Simulation summary

tetragonal AlCo2Ta(110) (P4/mmm) (7.9-Å-thick slab) was studied in PET-OMat-S (machine-learned potential), where its surface energy γ equals 2.22 J/m^2.

Within r²SCAN, hexagonal C3In3Sc(11-20) (P-6m2) (7.6-Å-thick slab) is found to have an average nearest-neighbor distance of 2.081 Å, a film thickness t from the outermost nuclear positions of 6.808 Å and a shortest nearest-neighbor distance of 1.317 Å.

Within LDA, zinc replacing magnesium (ZnMg) (site 3 of 3) in hexagonal LiMg7 (P-6m2) (+0.5% (0001) epitaxial strain, dopant fraction 1/21) (remark: doubtful: it includes the strain energy of another functional's geometry) is found to have a substitutional energy of 0.11 eV.

Neutral antisite arsenic on the aluminum sublattice (AsAl) (next to 1 As and 3 Sb) in trigonal Al2AsGaSb2 (P3m1) (periodic cell with 24 atoms) was studied in PBEsol+D3(BJ), where its computed energy gap between occupied and unoccupied states equals 0.000 eV.

Within optB88-vdW, a sheet of Sn5S7Se3 (Cm) (2 layers) (remark: doubtful) is found to have a valence band maximum below the vacuum level of 6.63 eV.

A freestanding sheet of trigonal MoO8TeZr (P3m1) (N = 2 layers) was studied in rev-vdW-DF2 (remark: doubtful), where its valence band maximum below the vacuum level equals 9.22 eV.

Within PBE, the (110) surface plane of orthorhombic magnesium carbonate (MgCO3) (Pnma) (9.4-Å-thick slab) is found to have a valence band maximum below the vacuum level of 6.55 eV.

monoclinic Co2Ge4PdPt (Pm) was studied in MACE-MPA-0 (machine-learned potential), where its formation energy equals -0.36 eV/atom.

Within PBE, L10 FeNi(110) (P4/mmm) (5.2-Å-thick slab) (remark: doubtful) is found to have a spin polarization near the Fermi level of -63.98 %.

A freestanding sheet of trigonal SSe5Sn3 (P31m) (1-layer) was studied in LDA, where its cleaving energy equals 0.30 J/m^2.

tetragonal rutile vanadium dioxide(001) (5.6-Å-thick slab) was studied in SevenNet-0 (machine-learned potential), where its surface energy γ equals 0.97 J/m^2.

Within PBEsol, copper replacing cobalt (CuCo) (site 2 of 2) in tetragonal Co2PdPtSi2 (P-4m2) (dopant: Cu, 25%) is found to have a near-Fermi-level density of states (DOS, window half-width ≈ 0.4 eV) of 0.329 states/eV per atom.

Within r²SCAN, wurtzite indium(III) nitride(11-20) (P6_3mc) (3.6-Å-thick slab) is found to have a valence band maximum below the vacuum level of 5.56 eV.

Within PET-OMat-S (machine-learned potential), Ag2NiSn (Pmn21) (remark: without LO-TO splitting) is found to have a highest optical phonon frequency at Γ of 174 cm-1.

Within PBEsol, orthorhombic NbO4Ru(100) (Cmmm) (9.7-Å-thick slab) is found to have a surface energy γ of 1.21 J/m^2.

monoclinic TiW(100) (P2_1/m) (10.9-Å-thick slab) was studied in LDA, where its vacuum work function equals 3.83 eV.

A neutral vacant oxygen site (VO) in zinc blende cadmium(II) oxide (periodic cell with 32 atoms) was studied in PBE, where its average outward movement of the atoms coordinating the defect site equals -0.208 Å and its maximum host-atom displacement equals 0.208 Å.

Within PW91, the (001) surface of Ni2Cu3 (C2/m) (10.6 Å film) is found to have a vacuum work function of 4.48 eV.

Within PBEsol, antifluorite sodium selenide(110) (19.4-Å-thick slab) is found to have a surface energy γ of 0.37 J/m^2.

Carbon replacing nitrogen (CN) (next to 3 Ge and 1 Zr) in rhombohedral Ge3N8Zr3 (R-3m) (1 in every 16 substituted) was studied in MACE-MPA-0 (machine-learned potential), where its substitutional energy equals 2.10 eV.

A (100) thin film of IrPtSi2 (~7 Å thick, indexed on the ordered crystal's axes, outermost Ir replaced by Ru) was studied in HSE06 (remark: doubtful: this k-mesh is coarse for a metal), where its vacuum work function equals 4.91 eV.

Within r²SCAN, chalcopyrite silver thiogallate (I-42d) is found to have a unit cell dimension a of 5.749 Å and a c-axis length of 10.40 Å. Experiment gives it a = 5.755 Å.

Within optB88-vdW, the (11-20) surface of MoRuN2 (P63/mmc) (4.3 Å film) is found to have a vacuum work function of 4.69 eV.

Iron replacing bismuth (FeBi) (site 3 of 4) in trigonal Bi2Te (P-3m1) (1 in every 24 substituted) was studied in PBE, where its near-Fermi-level density of states (DOS, window half-width ≈ 0.4 eV) equals 0.535 states/eV per atom, its spin polarization near the Fermi level equals -6.21 %, its net spin magnetic moment per cell equals 2.235 Bohr magnetons and its maximum atom-resolved spin moment equals 2.583 Bohr magnetons.